crystal; space group; system; theory; remark; result
trigonal Ga2AlPAs2; P3m1; at 4 GPa; HSE06 hybrid DFT; -; calculated Eg^dir 2.317 eV
Sr4ZrPb3O12; P-1; -1.6% biaxial strain in the (010) plane; r2SCAN meta-GGA; -; "first-shell Sr bond distance (max.) 2.908 Å; out-of-plane strain normal to (010) 1.381 %"
monoclinic ordered AlP0.8Sb0.2; Cm; -; HSE06 hybrid DFT; -; formation energy -0.61 eV per atom
monoclinic ordered Ta0.5Nb0.5GeSi; C2/m; -; AM05; doubtful: it includes the strain energy of another functional's geometry; formation energy -0.44 eV per atom
tetragonal Mn2PtGe; P4/mmm; -1.2% uniaxial strain along [100]; DFT (PBEsol); without LO-TO splitting; highest Γ-point phonon frequency 274 1/cm
monoclinic Mg2Cd2Hg2TeS5; C2; +1.5% uniaxial strain along [010]; r2SCAN meta-GGA; -; calculated E_gap 1.09 eV
SnGeSi2O8; P2/m; -; DFT (PBEsol); -; me* 0.30 m0
tetragonal RuNi3Ge2; P4mm; -; DFT (PBEsol); -; lowest Γ-point phonon frequency excluding acoustic modes (imaginary reported as negative) 101.3 1/cm
tetragonal CaPdNiP2; I-4m2; -; r2SCAN meta-GGA; -; mean atomic volume 15.4 Å^3/atom
tetragonal LaZn3Si; I4mm; -; r2SCAN meta-GGA; -; "crystal density 6.432 g/cc; average nearest-neighbour interatomic distance 2.630 Å; lattice parameter a 4.198 Å; c 10.64 Å; average of the 5 shortest interatomic distances from the Si site 2.536 Å"
trigonal Ce2N2Se; P-3m1; -2% biaxial strain in the (0001) plane; r2SCAN meta-GGA; -; mean atomic volume 18.2 Å^3/atom
monoclinic ordered Sr0.5Ca0.5PbTe0.5S1.5; Pm; -; r²SCAN-L; -; mean atomic volume 28.5 Å^3/atom